Q: What does HSE06 give for an Al vacancy near the interface of Si₃N₄ on polar Al₀.₂₅Ga₀.₇₅N surfaces (interface 2: N-polar Al₀.₂₅Ga₀.₇₅N(000-1) against Si₃N₄, site 3.9 Å into Al₀.₂₅Ga₀.₇₅N with 4 N neighbours) (remark: one site in one model)?
A: The total spin moment in charge state 0 is 3 μ_B, the R_min(N-N) across the vacancy (charge 0) is 3.45 Å and the Hirshfeld spin on the main spin-bearing atom, N, q = 0 is 0.74 μ_B.

Q: What does RPBE-D3//r2SCAN+rVV10 give for the SiH₂Cl₂ adsorption complex on graphite(0001) (associative (non-dissociative) adsorption at 0.77 nm⁻²) (remark: not checked against measurements)?
A: The adsorption energy (negative if bound) is -0.34 eV.

Q: What does r2SCAN+rVV10 give for Sr/Ta co-substituted HfO₂ (monoclinic, P21/c) with cation fractions of 6.25% and 12.5%, respectively (σ = 0, single SQS configuration, Hf₂₆Ta₄Sr₂O₆₄)?
A: The mean Bader charge on Ta atoms is 3.02 e, the mean Bader charge on Hf atoms is 2.72 e, the mean Bader charge on Sr atoms is 1.58 e and the mean Bader charge on O atoms is -1.34 e.

Task: estimate the HSE06 result for V_Si near the Al₂O₃/Si(001) interface (4.6 Å inside the Si from Si/Al₂O₃ interface 1 (top (001) face of Si), site with 4 bonds to Si) (remark: one site in one model; the defect moves or rebonds away from this site; a nearby site is lower; a lower state of another sort isn't counted; includes a wider rearrangement of the stack; not converged with the cell's size; this method missed its lab check).
Answer: thermodynamic transition level ε(0/-2) relative to the Si valence band maximum 0.82 eV, depth of the (0/-2) transition level below the Si conduction band edge 0.31 eV, (0/-2) charge transition level above the VBM of amorphous Al₂O₃ 3.02 eV and trap depth below the conduction band of amorphous Al₂O₃, 0/-2 transition 2.42 eV

Q: What does PBEsol give for the band of the antisymmetric B-H stretch of BH2 bonded to two Ge (one mode per cell) at the reacting site after the step B2H6(g) → BH3* + BH3(g) (at two bonded surface atoms (bare Ge and bare Ge)) on H-terminated Si(110) (apart from the reaction site) (simulation cell of 1.3 nm²) (remark: the product may have lower forms)?
A: The harmonic vibrational frequency is 2591 cm-1.

Q: What does optB88-vdW//rev-vdW-DF2 give for the reaction Pt(CH3)3(Cp)* → Pt(CH2)(CH3)2(Cp)* + H* on Pt(111) (remark: the same calculation in rev-vdW-DF2 missed its lab check)?
A: The reaction barrier measured from the adsorbed reactant is 0.81 eV and the transition-state level on the energy profile, with the gas-phase reactant as zero is -0.47 eV.

Task: estimate the HSE06 result for N on O's site next to a vacancy of O in β-Ga2O3 (C2/m) (on the O site with 3 Ga neighbours at a mean 1.91 Å and the O site with 4 Ga neighbours at a mean 2.01 Å, net spin 0 μB at charge +1 and 1 μB at charge 0, in a metastable form at charge +1) (remark: one charge is never the lowest (negative U); one vibration describes it poorly; the host also self-traps holes; such barriers missed their lab check, and real ones can be far lower).
Answer: classical hole-capture energy barrier from the crossing of the configuration-coordinate curves, initial charge 0 0.87 eV

Task: estimate the harmonic transition-state theory on rev-vdW-DF2 result for the reaction Rh(acac)3* → Rh(acac)2* + acac* on Rh(211) predosed with 1.1 acac per nm² (1.78 nm² cell, acac: acetylacetonate) (remark: this method missed its lab check on clean surfaces' barriers; DFT didn't follow the whole path; may be too fast, as any rise to the separated fragments isn't counted).
Answer: log10 of the forward rate constant in s⁻¹ at 200 °C -0.7, log10 of the forward rate constant in s⁻¹ at 300 °C 1.8 and log10 of the forward rate constant in s⁻¹ at 400 °C 3.6

Q: What does binary-encounter-Bethe (BEB) theory on G0W0 levels//ωB97X-D3(BJ) give for gaseous CuCp2 (name: bis(cyclopentadienyl)copper) (remark: not checked against measurements)?
A: The ⟨σ_ion v⟩ for Maxwellian electrons at kT_e = 2 eV is 1.4e-15 m³/s, the ⟨σ_ion v⟩ for Maxwellian electrons at kT_e = 3 eV is 8.4e-15 m³/s, the ⟨σ_ion v⟩ for Maxwellian electrons at kT_e = 5 eV is 4.4e-14 m³/s and the ⟨σ_ion v⟩ for Maxwellian electrons at kT_e = 10 eV is 2e-13 m³/s.

Q: What does PBEsol give for a 3-atom Al cluster on monolayer 1T-HfS2 (unreacted with the surface) (remark: the same calculation in r2SCAN+rVV10 missed its lab check; the heaped form may be barely stable, or a saddle; the flat form isn't level)?
A: The E(heaped or upright) − E(flat-lying) is 0.39 eV.

Task: estimate the RPBE//rev-vdW-DF2 result for the reaction CoCp(CO)2* → CoCp(CO)* + CO* on Co/Si-terminated CoSi(100) precovered with 15.4 H per nm² (1.56 nm² cell) (remark: the barrier may be too high, as the path starts above the reactants' lowest state).
Answer: transition-state level on the energy profile, with the gas-phase reactant as zero 1.22 eV and transition-state destabilisation relative to the clean surface, both energies referenced to the gas (positive = less stable) 1.48 eV

Task: estimate the rev-vdW-DF2 result for the reaction SiBrN(CH3)2* → SiN(CH3)2* + Br* on Si-terminated ZrSi2(021) (axes c < a < b) (remark: the barrier may be too low, as DFT didn't follow the whole path).
Answer: d(Si–Br) at the transition state for the bond being cleaved 3.03 Å, magnitude of the imaginary frequency at the transition state in the rigid-slab approximation 10 cm-1, net adsorbate charge at the transition state from Bader analysis -0.50 e and ZPE correction to Ea,fwd -0.01 eV

Q: What does HSE06 on r2SCAN geometries give for the screw-oriented perfect dislocation in gallium(III) arsenide (GaAs) (No. 216) (Burgers vector 1/2⟨110⟩, line along ⟨110⟩, core structure: glide set, reconstructed with a double period, dipole array with cores 20 Å apart) (remark: the same calculation in r2SCAN missed its lab check; the lowest core is split in two, so its energy depends on the cell)?
A: The relative core energy ΔE_core (vs the r2SCAN ground-state core) is 0.043 eV/Å.

Q: What does r2SCAN give for Zr solute at the Σ13 (31-40)/[0001] symmetrical tilt grain boundary of hcp Ru (area per solute atom of 0.83 nm²) (remark: only its sign was checked against measurements; the host has moments that may be an artifact)?
A: The Rice-Wang change in work of separation per solute atom, solute at its most stable site on either fracture surface (negative if embrittling) is -0.09 eV and the solute-induced change in work of separation, with the solute at its most stable site on either fracture surface is -0.02 J/m2.

Q: What does B3LYP-D4/C-PCM give for Ge–O bond cleavage in Ge(OH)₃-OSiH₃ (a cluster model of SiGe oxide) by H₃PO₄ in aqueous solution (1 extra explicit H2O, etchant concentration 1 mol/L, stepwise via adduct) (remark: this method missed its lab check)?
A: The free energy rise between the two structures that determine the ωB97M-V barrier (25 °C) is 34.0 kJ mol⁻¹.

Q: What does RPBE on r2SCAN geometries give for Os migration by the vacancy mechanism in ScAl (Pm-3m) (on Al's site, paired with a vacancy of Al) (remark: not checked against measurements)?
A: The vacancy–solute binding energy, positive for attraction is 0.15 eV.

Q: What does PBEsol ΔSCF on r2SCAN+rVV10 geometries give for a C atom (in C5H5MgO3; bonded to H, O and 2 C; one of 2 alike) of the adsorbed product of the step O-Mg(C5H5)* + O3 → O-Mg(C5H5O3)* (earlier: MgCp2 binds at O-H and loses Cp as CpH) on hydroxylated MgO(111), with 13.1 bridging OH per nm² (coverage 1.09 per nm²) (remark: not checked against measurements; the product may have lower forms)?
A: The C 1s binding energy shift relative to C bonded to H, 2 C and Mg in gas-phase MgCp2 is -0.71 eV.

Task: estimate the HSE06 ΔSCF on r2SCAN geometries result for a Zn atom (neighbours O at 1.87, 1.89 and 1.94 Å; nearest metal Ga at 2.65 Å; 2.23 Å from the defect) at an O vacancy (charge +2; the missing O was bonded to 1 In and 2 Zn; nearest metals Zn at 1.9 Å, Zn at 2.2 Å, Zn at 2.6 Å, In at 3.0 Å and In at 3.4 Å) in amorphous 1:1:4 indium-gallium-zinc oxide (remark: not checked against measurements; a learned potential made the glass; without the cell's charged background, about 0.2 eV higher per unit of positive charge).
Answer: core-electron binding energy shift ΔCEBE of Zn 2p from the Zn mean in the defect-free film 0.92 eV

Task: estimate the rev-vdW-DF2 result for the reaction of adsorbed Si₂H₆ with adsorbed Cl to give adsorbed SiH₃SiH₂ and adsorbed HCl on Ir(111) pre-covered with 7.8 Cl atoms per nm² (A = 1.03 nm²) (remark: this method missed its lab check on clean surfaces' barriers; a bond is so stretched that an adsorbate may be little more than its pieces; the layer rearranges into a higher form than its reference, and a lower one may exist; the search may have missed a lower arrangement of the layer; no saddle was found on the path).
Answer: energy of the highest point on the proposed reaction path with respect to the isolated adsorbed products 1.32 eV

Q: What does HSE06 on r2SCAN geometries give for the Sb vacancy at the Al-core 30° Shockley partial in aluminum antimonide (AlSb) (No. 216) (Burgers vector 1/6⟨112⟩, line along ⟨110⟩, glide plane (111), core structure: glide set, with its core atoms paired along the line, one defect per 17.5 Å of line) (remark: not checked against measurements; includes the potential of a charged line, which depends on the cell)?
A: The core-site defect level (+1/-1) above bulk Ev is 0.70 eV.

Q: What does r2SCAN-D4/SMD//B3LYP-D4 give for the Si(OH)(CH₃)₂(OSiH₃) + H₂O₂ reaction yielding Si(OH)(CH₃)₂(OOH) + SiH₃(OH) in water (pure water as a continuum only, non-dissociated solutes at 1 mol/L) (remark: checked against only a few measurements)?
A: The free energy of reaction ΔGr (T = 25 °C) is 20.0 kJ mol⁻¹.

Q: What does PBEsol give for the band of the bend of OH bonded to Al (one mode per cell) on hydroxylated (0001) face of α-Al₂O₃ with 5.1 singly coordinated and 5.1 multiply coordinated OH groups per nm² (simulation cell of 1.4 nm²) (remark: not checked against measurements; rough, from few k-points)?
A: The IIR per cell (in-plane, x + y) is 590 km/mol.

Task: estimate the r2SCAN+rVV10 on rescaled r2SCAN geometries result for C trapped at a vacancy of Ru in Ru2Al3 (I4/mmm) (C next to 4 Ru and 1 Al, one Al atom moved from its own site to a site of Ru) (remark: not checked against measurements).
Answer: interstitial C–vacancy binding energy without zero-point correction (positive = attractive) 0.64 eV and trapping energy of interstitial carbon at the vacancy (positive if trapping is favourable, including r2SCAN zero-point energy) 0.65 eV

Task: estimate the PBEsol ΔSCF on r2SCAN+rVV10 geometries result for a C atom (bonded to 2 H, O and C; one of 3 alike) of intact adsorbed Al(OEt)3 on α-cristobalite SiO2(101) with 4.9 single silanols per nm² (coverage 0.61 per nm²) (remark: its lab check passed, but had no case like this).
Answer: C 1s BE (vs. E_vac of the adsorbate-free surface, one-point calibration to experiment) 291.67 eV